Computed values

Sc$_{3}$Ni$_{4}$Zn$_{2}$ (#12) was studied in r2SCAN+rVV10, where its density of states within about 0.2 eV of the Fermi energy equals 0.531 states/eV per atom.
Ta$_{2}$MoCrN$_{4}$ (#187) was studied in LDA, where its density of states within about 0.2 eV of the Fermi energy equals 0.436 states/eV per atom.
ScFeC$_{2}$ (#38) (-0.8% biaxial strain in the (001) plane) was studied in r2SCAN+SOC, where its density of states within about 0.2 eV of the Fermi energy equals 0.434 states/eV per atom, its maximum site-projected spin moment equals 1.548 μB and its maximum absolute local orbital moment equals 0.033 μB.
Within PBEsol+SOC, BaLuCuAlO$_{5}$ (#99) is found to have a density of states within about 0.2 eV of the Fermi energy of 0.083 states/eV per atom.
Within LDA, HfCu$_{4}$Zn (#216) is found to have a density of states within about 0.2 eV of the Fermi energy of 0.197 states/eV per atom.
Ni$_{2}$AuZn (#139) (-2.25% biaxial strain in the (001) plane, other dimensions held) was studied in TPSS (remark: doubtful: the average over energy may be far from the value at the Fermi level itself, and can even change the other way), where its density of states within about 0.2 eV of the Fermi energy equals 0.830 states/eV per atom.
Au$_{3}$Cu$_{2}$ (#166) was studied in HSE06, where its density of states within about 0.2 eV of the Fermi energy equals 0.237 states/eV per atom.
Within rev-vdW-DF2, delafossite PdCoO2 (R-3m) (+3% shear strain between [1-100] and [0001]) is found to have a density of states within about 0.2 eV of the Fermi energy of 0.182 states/eV per atom, an average electron speed at the Fermi level of 4.791 10⁵ m/s, a strain energy of 1.645 meV/atom and a shear stress of 1.733 GPa.
Pt$_{3}$Se (#63) (at 8 GPa) was studied in v2-sregTM, where its density of states within about 0.2 eV of the Fermi energy equals 0.658 states/eV per atom.
Al$_{3}$Te$_{2}$Se$_{2}$ (#12) (+1.5% biaxial strain in the (100) plane, other dimensions held) was studied in PBEsol, where its density of states within about 0.2 eV of the Fermi energy equals 0.228 states/eV per atom, its strain energy equals 3.807 meV/atom and its avg. in-plane stress (+ = tension) equals 1.770 GPa.
PtAuSb$_{2}$ (#164) was studied in WC, where its density of states within about 0.2 eV of the Fermi energy equals 0.431 states/eV per atom and its average electron speed at the Fermi level equals 6.756 10⁵ m/s.
Nb$_{4}$Mo$_{3}$Ni$_{2}$ (#164) (-0.75% uniaxial strain along [1-100]) was studied in r2SCAN, where its density of states within about 0.2 eV of the Fermi energy equals 1.040 states/eV per atom, its strain energy equals 0.408 meV/atom and its uniaxial stress (tension positive) equals -1.272 GPa.
Within LDA, Hf$_{2}$Zr$_{2}$Al$_{3}$ (#191) (+2% biaxial strain in the (0001) plane) is found to have a density of states within about 0.2 eV of the Fermi energy of 0.525 states/eV per atom.
Zr$_{2}$ZnAl (#123) was studied in r2SCAN, where its density of states within about 0.2 eV of the Fermi energy equals 0.788 states/eV per atom and its average electron speed at the Fermi level equals 3.433 10⁵ m/s.
Ba$_{3}$Ga$_{2}$Ge$_{2}$ (#71) (on the lattice of Ba3Al2Ge2) was studied in HSE06, where its density of states within about 0.2 eV of the Fermi energy equals 0.282 states/eV per atom, its polycrystalline shear modulus in the Voigt-Reuss-Hill approximation equals 23.83 GPa, its modulus of elasticity (Hill average) equals 57.29 GPa, its VRH Poisson's ratio equals 0.202, its longitudinal acoustic velocity (polycrystalline average) equals 3.520 km/s and its v$_{t}$ (polycrystal) equals 2.150 km/s.
NiCuAl$_{4}$ (#156) (-2% biaxial strain in the (10-10) plane) was studied in PBEsol, where its density of states within about 0.2 eV of the Fermi energy equals 0.336 states/eV per atom and its avg. in-plane stress (+ = tension) equals -4.216 GPa.
Within HSE06, Ca$_{2}$Mo$_{2}$NO$_{5}$ (#123) (on the lattice of Sr2Mo2NO5) is found to have a density of states within about 0.2 eV of the Fermi energy of 0.192 states/eV per atom.
V$_{2}$Ir (#139) was studied in PBEsol, where its density of states within about 0.2 eV of the Fermi energy equals 1.173 states/eV per atom, its average electron speed at the Fermi level equals 3.309 10⁵ m/s, its polycrystalline shear modulus in the Voigt-Reuss-Hill approximation equals 96.29 GPa, its modulus of elasticity (Hill average) equals 257.8 GPa, its single-crystal elastic constant C11 equals 367.7 GPa and its single-crystal elastic constant C12 equals 237.0 GPa.
HfTiAg (P4/mmm) was studied in r2SCAN, where its density of states within about 0.2 eV of the Fermi energy equals 0.425 states/eV per atom and its energy per atom referenced to the I4mm structure equals 3.86 meV/atom.
Rb$_{2}$WClI$_{2}$Br$_{3}$ (#42) (+1% uniaxial strain along [100], other dimensions held) was studied in r2SCAN+SOC, where its density of states within about 0.2 eV of the Fermi energy equals 0.952 states/eV per atom.
Within WC, monteponite (CdO) (-1% biaxial strain in the (110) plane) is found to have a density of states within about 0.2 eV of the Fermi energy of 0.214 states/eV per atom, an average electron speed at the Fermi level of 2.274 10⁵ m/s, a strain energy of 1.983 meV/atom and an avg. in-plane stress (+ = tension) of -2.506 GPa.
cubic LaTiO$_{3}$ was studied in SCAN, where its density of states within about 0.2 eV of the Fermi energy equals 0.411 states/eV per atom.
Within LDA+SOC, HfSe (#194) (on the lattice of TiSe) is found to have a density of states within about 0.2 eV of the Fermi energy of 0.304 states/eV per atom.
NbCrB$_{2}$ (#38) was studied in vdW-DF-cx, where its density of states within about 0.2 eV of the Fermi energy equals 0.534 states/eV per atom and its average electron speed at the Fermi level equals 3.765 10⁵ m/s.
Within WC, an atomically thin sheet of NbS$_{2}$ (-1% uniaxial strain in its plane, at right angles to a shortest lattice vector) is found to have a density of states within about 0.2 eV of the Fermi energy of 0.614 states/eV per atom, a strain energy of 0.819 meV/atom and a uniaxial stress (tension positive) of -0.899 N/m.
Nb$_{4}$Ag (#87) was studied in r2SCAN+SOC, where its density of states within about 0.2 eV of the Fermi energy equals 0.837 states/eV per atom.
FeCoSn4 (I422) was studied in optB86b-vdW, where its density of states within about 0.2 eV of the Fermi energy equals 0.751 states/eV per atom, its spin polarization ratio near the Fermi energy equals -32.02 % and its maximum site-projected spin moment equals 1.238 μB.
Au$_{2}$CuZn (#123) was studied in r2SCAN, where its density of states within about 0.2 eV of the Fermi energy equals 0.260 states/eV per atom.
Within PBEsol, BaNiPb3 (I4mm) is found to have a density of states within about 0.2 eV of the Fermi energy of 0.388 states/eV per atom, a polycrystalline shear modulus in the Voigt-Reuss-Hill approximation of 24.15 GPa, a modulus of elasticity (Hill average) of 63.06 GPa, a single-crystal elastic constant C11 of 89.32 GPa, a single-crystal elastic constant C12 of 36.83 GPa and a single-crystal elastic constant C13 of 38.08 GPa.
Within PBEsol, Co$_{3}$Ni$_{3}$Cu (#8) (on the lattice of Co3Pt3Cu) is found to have a density of states within about 0.2 eV of the Fermi energy of 1.358 states/eV per atom, a spin polarization ratio near the Fermi energy of -73.92 % and a maximum site-projected spin moment of 1.878 μB.
Within r2SCAN, Ag$_{3}$Ru$_{4}$ (#166) (-1% biaxial strain in the (0001) plane) is found to have a density of states within about 0.2 eV of the Fermi energy of 0.948 states/eV per atom, a strain energy of 4.556 meV/atom and an avg. in-plane stress (+ = tension) of -4.755 GPa.
FeCo2PtN (P4/mmm) (+1% biaxial strain in the (001) plane) was studied in LDA, where its density of states within about 0.2 eV of the Fermi energy equals 1.014 states/eV per atom, its spin polarization ratio near the Fermi energy equals -45.61 %, its maximum site-projected spin moment equals 2.331 μB, its strain energy equals 3.539 meV/atom and its avg. in-plane stress (+ = tension) equals 5.207 GPa.